Calculated properties

compound & symmetry & theory & result \\
\hline
LiV4C4 & I4/mmm & DFT (r2SCAN) & formation energy per atom -0.49 eV atom⁻¹ \\
Cd$_2$ZnTe$_3$ & Cc & HSE06 with spin-orbit coupling where it matters, averaged at 300 K, over all directions & HSE06 mean hole effective mass m$_h$* 0.50 m0 \\
CsY$_3$Zr$_5$N$_9$ & P3m1 & r²SCAN+rVV10 & energy above the convex hull of competing phases 34 meV/atom; DOS(E$_F$) 0.19 per eV per atom \\
Zn3GaS4Cl & Cmc21 & r²SCAN+rVV10 & calculated density 3.78 g/cm³; E$_{coh}$ per atom 3.40 eV atom⁻¹ \\
Pd$_6$Sn$_2$Si & P-62m & DFT (r2SCAN) & G-modulus 47 GPa; E-modulus 129 GPa \\
(NH$_4$)$_2$ThW$_6$(S$_2$)$_6$(S$_6$)S$_2$Br$_{14}$ & R-3 & HSE06+D3 & theoretical bandgap energy 3.09 eV \\
KVO$_2$(OH)$_2$ & Fdd2 & GW (G0W0 from r²SCAN) & theoretical bandgap energy 6.99 eV \\
PbTi$_8$Ge$_{15}$O$_{48}$ (100) surface & P1 & DFT (r2SCAN) & γ$_{surf}$ 0.60 J/m^2 \\
Ta5WCrC5 & P4/nmm & DFT (r2SCAN) & net spin moment 0.00 μ_B/atom \\
Si$_{41}$C$_{39}$ & P-4 & DFT (r2SCAN) & G-modulus 195 GPa; E-modulus 453 GPa \\
YIrTe$_4$ (301) surface & Pnma & r²SCAN+rVV10 & γ$_{surf}$ 0.63 J/m^2 \\
ZrTaSi$_2$PS & P4/nmm & DFT (r2SCAN) & bulk elastic modulus 156 GPa \\
Li5Ga4Al11O10N10 & Pmc21 & hybrid DFT (HSE06) & formation energy per atom -1.95 eV atom⁻¹ \\
Sr$_7$PdSn$_8$O$_{24}$ & P4mm & r²SCANh & formation energy per atom -2.29 eV atom⁻¹ \\
TlBiS$_2$ & R-3m & r²SCAN+rVV10 & calculated density 7.40 g/cm³; energy above the convex hull of competing phases -22 meV/atom; E$_{coh}$ per atom 3.25 eV atom⁻¹ \\
CaInGaO4 & Pnma & DFT (r2SCAN) & formation energy per atom -2.37 eV atom⁻¹ \\